Calculated properties

haidingerite (CaHAsO4·H2O), Si_As defect by r²SCAN+rVV10 with HSE06 band edges (remark: further charges may be stable) -> number of unpaired electrons (q = 0) 1, number of unpaired electrons (q = -1) 0.00
orthorhombic bismuth orthoniobate, (0 1 0) surface, terminated by a half-occupied layer of Bi, with O beneath, from the bulk band edges by HSE -> conduction band minimum below the vacuum level 1.6 eV
CrB-type YGe [Cmcm], dilute limit of P doping by r²SCAN (remark: it replaces Ge) -> ΔH_soln (at solute saturation) 1.12 eV, solute relaxation volume -2.8 Å³ per solute atom
GaAlTeO6 [P42nm], (1 0 1) surface, O-terminated, with Ga, O, O and Te beneath, from the bulk band edges by r²SCAN -> ionization energy 7.4 eV
scheelite-type KTcO4 [I41/a], Cl on O's site by r²SCAN with HSE06 band edges -> emission linewidth at 300 K for hole capture by the 0 charge state 0.62 eV
Cd2Si2AsP3 [C2], P vacancy, site 4c at 0.25 0.24 0.3 by r²SCAN with HSE06 band edges (remark: further charges may be stable) -> emission linewidth at 300 K for hole capture by the -1 charge state 0.22 eV
Sc2NiCuGa4 [Amm2], (0 0 1) surface, Sc-terminated, with 2 Ga and Cu beneath by r²SCAN -> electron work function 3.6 eV
CaNbF6 [C2/m], (11-1) surface, ending in F over CaNbF4 by r²SCAN -> out-of-plane displacement of outer fluorine atoms (positive away from the slab centre) -0.02 angstrom
LaAlO3 [Cmcm], interstitial Al, in the growth that favours it most by r²SCAN with HSE06 band edges (remark: further charges may be stable) -> ΔH_f (E_F = E_VBM + E_g/2) -1.06 eV
Sr4PdO6 [R-3c], (10-11) surface, Sr-terminated, with O beneath, from the bulk band edges by HSE -> conduction band minimum below the vacuum level 1.8 eV
BiMgVO5 [P21/c], Mo on V's site by r²SCAN with HSE06 band edges (remark: further charges may be stable) -> emission linewidth at 300 K for hole capture by the 0 charge state 0.67 eV
La10Si8O3 [P6/mmm], (0001) surface, La7O3-terminated, with La3Si8 beneath and, on the other side, La3Si8-terminated, with La7O3 beneath by r²SCAN -> mean specific surface energy 1.18 J/m^2, mean surface stress (f_xx + f_yy)/2 (tension positive) 0.5 N/m